Computed values

CuFe$_{2}$Pt [P4/mmm, No. 123] was studied in r2SCAN+rVV10 (remark: doubtful: it includes the strain energy of another functional's geometry), where its enthalpy of mixing ΔH$_{mix}$ from the Pm$\bar{3}$m end members Fe$_{3}$Pt and Cu$_{3}$Pt equals -12.78 meV atom⁻¹.